{"compound": "Bi2SbSe3", "space_group": "P-3m1", "system": "As substituting for Bi (site 2 of 2), 1 in 12", "method": "rVV10", "energy of substitution [eV]": 0.78}
{"compound": "AlPdFeHf", "space_group": "I-4m2, no. 119", "system": "Cd_Al, substituted fraction x = 1/8", "method": "PBEsol", "energy of substitution [eV]": 1.31}
{"compound": "HgSe", "space_group": "P42/mnm", "system": "Ga substituting for Hg, 1 in 16", "method": "LDA", "remark": "doubtful: it includes the strain energy of another functional's geometry", "energy of substitution [eV]": -0.24}
{"compound": "SrMg4Y3", "space_group": "P4/mmm", "system": "Cd substituting for Mg, 1 in 16", "method": "PET-OMat-S (machine-learned potential)", "energy of substitution [eV]": -0.56}
{"compound": "WC-type tungsten mononitride", "system": "As_W, substituted fraction x = 1/18", "method": "vdW-DF3-opt1", "remark": "doubtful: it includes the strain energy of another functional's geometry", "energy of substitution [eV]": 2.09}
{"compound": "SnTaHf2S8", "space_group": "P3m1, no. 156", "system": "Sb_Hf (site 2 of 2), substituted fraction x = 1/8", "method": "r2SCAN", "remark": "doubtful: it includes the strain energy of another functional's geometry", "energy of substitution [eV]": 5.26}
{"compound": "tetragonal calcium tungstate", "system": "Te_Ca, substituted fraction x = 1/8", "method": "r2SCAN+rVV10", "energy of substitution [eV]": 9.57}
{"compound": "rhombohedral Sb", "space_group": "R-3m", "system": "Zr substituting for Sb, 1 in 54", "method": "r2SCAN", "energy of substitution [eV]": 0.43}
{"compound": "BaBiO3", "space_group": "P-1", "system": "Sb substituting for Bi (site 2 of 2), 1 in 6", "method": "HSE06", "energy of substitution [eV]": -2.48}
{"compound": "Al3In3P5Sb", "space_group": "Pm, no. 6", "system": "Sn_Al (site 3 of 3), substituted fraction x = 1/6", "method": "vdW-DF3-opt2", "remark": "doubtful: it includes the strain energy of another functional's geometry", "energy of substitution [eV]": 1.78}
{"compound": "NbHf2VC4", "space_group": "P-1, no. 2", "system": "Cl_C (next to 3 Hf, 1 Nb and 2 V), substituted fraction x = 1/16", "method": "r2SCAN", "energy of substitution [eV]": 0.16}
{"compound": "La2PdCu3As4", "space_group": "P-4m2", "system": "Ba substituting for La, 1 in 8", "method": "r2SCAN+SOC", "remark": "doubtful: it includes the strain energy of another functional's geometry", "energy of substitution [eV]": 0.90}